First-principles data

- monoclinic ZrO2 (P21/c), Cl on O's site next to Sc on Zr's site, charge -1, spin 1/2, on the O site with 3 Zr at a mean 2.09 Å, about C1 symmetry, nucleus: Zr with 7 O at 2.05 to 2.30 Å, 3.29 Å from the atom with the most spin: PBEsol on HSE06 geometries (remark: hardly checked against measurements for such a metal; much of the isotropic part may be the PAW potential's error; the isotropic part is numerically unsure by about 3 MHz; the orbital term is left out, and may be large; the isotropic part lacks core polarization) isotropic ⁹¹Zr HFCC 5.35 MHz